Computed values

Formula  Case  Theory  Remark  Transition level above valence band of amorphous InGa3Zn2O8 (0/-1) [eV]
near-interfacial H_i defect in an a-Al2O3/a-InGa3Zn2O8 stack  1.9 Å inside a-Al2O3 from interface 1, coordinated by 1 O (q = +1) or 1 Ga (q = -1)  HISS  one site in one model; a metastable level in HSE06; the H stays a proton, with its electrons on the stack's own atoms; its depth differs with its charge; the same calculation in HSE06 missed its lab check  3.65